r2SCAN gives the O_P–Si_In pair in ZB indium phosphide (charge state 0) a net Bader charge of one phosphorus atom located 4.8 Å from the centre of the defect of -0.82 e, an avg. Bader charge (2 P sites, 5.3 Å from defect center) of -0.83 e, a net Bader charge of one indium atom located 5.3 Å from the centre of the defect of 0.83 e and a net Bader charge of one indium atom located 6.2 Å from the centre of the defect of 0.81 e.
r2SCAN gives P_i migration in Ti2AlC (titanium aluminum carbide) [P6_3/mmc, #194] (at the highest saddle for in-plane diffusion in (001), P coordinated by 3 Al and 2 Ti, host Al displaced off lattice sites) a partial charge on phosphorus from Bader analysis of -1.98 e and a P Bader volume of 25.4 Å^3.
r²SCAN on r²SCAN+rVV10 geometries predicts that a P atom (in C4H10O2P; bonded to 2 O and C, and to W of the surface) of reacted BuPO3H2 (split into C4H10O2P (on W) and OH (on W)) on clean W(110) (at a coverage of 0.67/nm²) (remark: other products may be lower) has a Bader effective charge of phosphorus in the ground state of 1.91 e, a Bader charge on core-ionised P, counting the hole's positive charge of 1.19 e and a number of electrons gained by the adsorbate on core-hole formation from Bader analysis, which overestimates the charge transfer of 0.84.
r2SCAN predicts that P_i in rhodium aluminide [Pm-3m, #221] (most stable position, P coordination: 2 Al + 4 Rh) has a partial charge on phosphorus from Bader analysis of -1.17 e and a P Bader volume of 15.1 Å^3.